Computed values

At the AMSET (on r2SCAN's bands) level, ordered Ge0.5Si0.5O2 [P3_121, No. 152] (wavelength: 193, thickness: 2000, diameter: 80, bias: 5, gap: HSE06, bands: semilocal) shows an electron mobility in the photodiode of 76.3 cm²/(V s) and a hole drift mobility in the photodiode of 2.8 cm²/(V s).

At the AMSET (on r2SCAN's bands) level, the sodium indium sulfide NaInS2 [R-3m, No. 166] shows an electron mobility in the photodiode of 46.0 cm²/(V s) and a hole drift mobility in the photodiode of 12.2 cm²/(V s).

According to AMSET (on r2SCAN's bands), the barium indium iodide BaIn2I6 [R3, No. 146] has an electron mobility in the photodiode of 1.8 cm²/(V s) and a hole drift mobility in the photodiode of 0.9 cm²/(V s).

According to AMSET (on r2SCAN's bands), alpha-arsenic triselenide has an electron mobility in the photodiode of 34.4 cm²/(V s) and a hole drift mobility in the photodiode of 35.3 cm²/(V s).

According to AMSET (on r2SCAN's bands), ordered Mg0.75Cd0.25O [Cmmm, No. 65] has an electron mobility in the photodiode of 182.1 cm²/(V s) and a hole drift mobility in the photodiode of 20.7 cm²/(V s).

According to AMSET (on r2SCAN's bands), chalcopyrite silver aluminum telluride has an electron mobility in the photodiode of 671.5 cm²/(V s) and a hole drift mobility in the photodiode of 109.0 cm²/(V s).

According to AMSET (on r2SCAN's bands), scheelite-type AgTcO4 [I41/a] has an electron mobility in the photodiode of 7.1 cm²/(V s) and a hole drift mobility in the photodiode of 0.8 cm²/(V s).

At the AMSET (on r2SCAN's bands) level, Li3BiO4 [P2/c] shows an electron mobility in the photodiode of 54.5 cm²/(V s) and a hole drift mobility in the photodiode of 6.3 cm²/(V s).